Calculated properties

## CsRbLi2Zn2O4 (C222, orthorhombic), under uniaxial strain of -1% in the [001] direction
r²SCAN results
strain energy Es: 0.541 meV per atom
applied uniaxial stress (σ > 0 for tension): -1.186 GPa

## RuGa2 (Fddd, orthorhombic), biaxially strained by -2% in the (100) plane
r²SCAN-L results
strain energy Es: 11.25 meV per atom
mean in-plane stress σ∥ (positive = tensile): -7.801 GPa

## BeZn3Te4 (P-43m, cubic), +1.5% biaxial strain parallel to (111), zero out-of-plane strain
PBEsol+D3(BJ) results
strain energy Es: 4.912 meV per atom
mean in-plane stress σ∥ (positive = tensile): 1.982 GPa

## InAl2N3 (P3m1), +3% uniaxial strain along [0001], other dimensions held
MACE-MPA-0 (machine-learned potential) results
strain energy Es: 12.67 meV per atom
applied uniaxial stress (σ > 0 for tension): 10.77 GPa

## BaSi2 (P6/mmm, hexagonal), biaxially strained by -3% in the (11-20) plane
PBEsol results
remark: doubtful
strain energy Es: 13.10 meV per atom

## ZrSe2I2 (C2/m), -1% biaxial strain in the (001) plane
rVV10 results
strain energy Es: 1.364 meV per atom
mean in-plane stress σ∥ (positive = tensile): -0.676 GPa

## ZrTi2SnS8 (P2/m), +1.5% biaxial strain in the (001) plane, other dimensions held
r²SCAN+D3(BJ) results
strain energy Es: 4.906 meV per atom
mean in-plane stress σ∥ (positive = tensile): 2.403 GPa

## GaAl2As3 (P3m1), +1% biaxial strain in the (10-10) plane
PBEsol results
strain energy Es: 1.956 meV per atom
mean in-plane stress σ∥ (positive = tensile): 1.407 GPa

## Ga2B4As3Sb3 (P3m1, trigonal), biaxially strained by +1% in the (0001) plane
PET-OMat-S (machine-learned potential) results
strain energy Es: 2.293 meV per atom
mean in-plane stress σ∥ (positive = tensile): 1.870 GPa

## Pd2In3 (P-3m1), -2.4% biaxial strain in the (0001) plane
r²SCAN results
remark: doubtful: the k-mesh, or the interpolation on it, may be too coarse
strain energy Es: 13.24 meV per atom
mean in-plane stress σ∥ (positive = tensile): -4.798 GPa

## AgC2N3 (Pnma, orthorhombic), under uniaxial strain of -1% in the [001] direction
r²SCAN results
strain energy Es: 0.049 meV per atom
applied uniaxial stress (σ > 0 for tension): -0.102 GPa

## InGa3PSb2As (Pmm2, orthorhombic), under uniaxial strain of -2% in the [001] direction
SevenNet-l3i5 (machine-learned potential) results
strain energy Es: 1.695 meV per atom
applied uniaxial stress (σ > 0 for tension): -0.981 GPa

## CdZnSe2 (P-4m2, tetragonal), biaxially strained by +2% in the (001) plane
PBEsol results
strain energy Es: 3.202 meV per atom
mean in-plane stress σ∥ (positive = tensile): 1.084 GPa

## InGaAl2N4 (I-42m, tetragonal), biaxially strained by -1.2% in the (001) plane
mBEEF results
strain energy Es: 3.667 meV per atom
mean in-plane stress σ∥ (positive = tensile): -3.479 GPa

## Zn2SnSiN4 (I-4), +1% biaxial strain in the (001) plane
r²SCAN results
strain energy Es: 1.594 meV per atom
mean in-plane stress σ∥ (positive = tensile): 2.144 GPa

## Ta2O5 (Pmmn), +2% uniaxial strain along [001]
PET-MAD-S 1.6 (machine-learned potential) results
strain energy Es: 5.148 meV per atom
applied uniaxial stress (σ > 0 for tension): 5.491 GPa

## 2H-BaNiO3 (P63/mmc), +3% biaxial strain in the (0001) plane, other dimensions held
rev-vdW-DF2 results
strain energy Es: 15.03 meV per atom
mean in-plane stress σ∥ (positive = tensile): 5.688 GPa

## Rb2TiCl4Br2 (I4/mmm, tetragonal), biaxially strained by +2.4% in the (001) plane
r²SCAN+rVV10 results
strain energy Es: 2.167 meV per atom
mean in-plane stress σ∥ (positive = tensile): 0.482 GPa

## wurtzite SiC, under uniaxial strain of +1% in the [11-20] direction
Tersoff (force field) results
strain energy Es: 1.567 meV per atom
applied uniaxial stress (σ > 0 for tension): 4.969 GPa

## Ba2PbSnSe3S (Pm, monoclinic), +2% axial strain along [001] at fixed cross-section
PET-OMat-S (machine-learned potential) results
strain energy Es: 1.474 meV per atom
applied uniaxial stress (σ > 0 for tension): 0.674 GPa

## Cu2O (Pn-3m, cubic), under uniaxial strain of +1.5% in the [111] direction
N12 results
strain energy Es: 0.043 meV per atom
applied uniaxial stress (σ > 0 for tension): 0.154 GPa

## GaAl2P3 (P3m1), +1% uniaxial strain along [0001]
GFN1-xTB (tight binding) results
strain energy Es: 0.725 meV per atom
applied uniaxial stress (σ > 0 for tension): 1.120 GPa

## MgBeCd4Se2Te4 (C2, monoclinic), +2% axial strain along [010] at fixed cross-section
PBEsol results
strain energy Es: 2.036 meV per atom
applied uniaxial stress (σ > 0 for tension): 1.101 GPa

## MgHg3ZnTe5 (R3m), +1.2% uniaxial strain along [11-20]
PBEsol results
strain energy Es: 0.561 meV per atom
applied uniaxial stress (σ > 0 for tension): 0.464 GPa

## Li2CdSnS4 (I-42m, tetragonal), biaxially strained by -3% in the (001) plane
r²SCAN results
strain energy Es: 7.884 meV per atom
mean in-plane stress σ∥ (positive = tensile): -1.920 GPa

## InS (Pnnm, orthorhombic), biaxially strained by -3% in the (010) plane
r²SCAN results
strain energy Es: 8.628 meV per atom
mean in-plane stress σ∥ (positive = tensile): -1.956 GPa

## beta-As2Te3 (R-3m, rhombohedral), biaxially strained by +0.8% in the (0001) plane
r²SCAN+D3(BJ) results
strain energy Es: 1.028 meV per atom
mean in-plane stress σ∥ (positive = tensile): 0.725 GPa

## zinc-blende AlP (F-43m), -1.5% biaxial strain in the (111) plane
GFN1-xTB (tight binding) results
strain energy Es: 4.672 meV per atom
mean in-plane stress σ∥ (positive = tensile): -2.427 GPa

## Ca2HgF6 (Immm, orthorhombic), biaxially strained by -1.2% in the (001) plane
r²SCAN results
strain energy Es: 1.747 meV per atom
mean in-plane stress σ∥ (positive = tensile): -1.728 GPa

## BN (Fmm2, orthorhombic), +4.5% shear deformation between [001] and [100]
rVV10 results
strain energy Es: 19.49 meV per atom
shear stress: 15.16 GPa

## HfMoGe (Pnma), -1% biaxial strain in the (010) plane
SevenNet-0 (machine-learned potential) results
strain energy Es: 0.933 meV per atom
mean in-plane stress σ∥ (positive = tensile): -0.753 GPa

## cubic GaN, +2.4% biaxial strain parallel to (110), zero out-of-plane strain
Stillinger-Weber (force field) results
strain energy Es: 19.61 meV per atom
mean in-plane stress σ∥ (positive = tensile): 10.97 GPa